First-principles data

Task: estimate the r2SCAN result for Si on Hf's site near the interface of monoclinic HfO2(001) on amorphous SiO2 (0.4 Å into the monoclinic HfO2 from interface 2, at a site bonded to 7 O) (remark: one site in one model; a metastable level in HSE06; includes a wider rearrangement of the stack; involves a charge at which the stack's own anions bond to each other; the same calculation in HSE06 missed its lab check).
Answer: +2/+1 transition energy with respect to the valence-band top of monoclinic HfO2 0.59 eV